First-principles data

At the r2SCAN+rVV10 level, the reaction H2 → H* + H* (dissociative adsorption) on clean InAs(110) (periodic surface cell, 1.57 nm²) shows a d(H–As) at the TS (bond formed) of 1.80 angstrom, a d(H–In) at the TS (bond formed) of 1.87 angstrom, a TS bond length of the H–H bond that is cleaved of 1.14 angstrom and a lower bound on the size of the imaginary frequency along the reaction coordinate at the TS of 1172 cm^-1.